{"formula": "aqueous cleavage of the Sn-O bond of Sn(OH)3-OGa(OH)2(H2O) (a cluster model of an oxide of In, Ga, Zn or Sn, such as IGZO or ITO) by OH⁻", "case": "microsolvated by 3 additional H2O, c(etchant) = 1 mol/L, bond hydrolysis", "xc": "ωB97M-V/SMD//B3LYP-D4", "remark": "this method missed its lab check; includes the metal's uptake of water; the metal may hold too few waters; forms with a further bridge, which can be much lower, were left out", "ΔG_RC relative to isolated reactants (T = 25 °C) [kJ mol⁻¹]": -119.3, "Gibbs free energy of activation for Sn–O bond cleavage at 25 °C relative to the separated reactants [kJ mol⁻¹]": -73.3, "Gibbs free energy of the product complex relative to the separated reactants at 25 °C [kJ mol⁻¹]": -103.3}
{"formula": "Mo_Al substitutional defect at the (101) symmetric [010]-tilt grain boundary in θ-CuAl₂", "case": "one solute per 0.92 nm² of boundary area", "xc": "GGA-PBEsol", "remark": "not checked against measurements; a lower structure of the clean boundary exists", "Rice-Wang change in cleavage work per impurity atom (negative when embrittling), impurity at its minimum-energy site on either cleaved surface [eV]": 0.34}
{"formula": "clean MgO(100) slab", "case": "reaction Mg* + 2 HCl(g) + CO(g) → Mg vacancy holding 2 H + MgCl2(CO)(g) at a top Mg atom (originally bonded to 5 O), A = 1.41 nm² per surface cell", "xc": "r2SCAN+rVV10", "remark": "not checked against measurements", "energy change of the overall reaction per etched atom [eV]": 0.58}
{"formula": "rocksalt hafnium nitride", "xc": "r2SCAN + SOC", "remark": "not checked against measurements", "Drude plasma frequency squared, (ħω_p,D)² [eV²]": 84.5}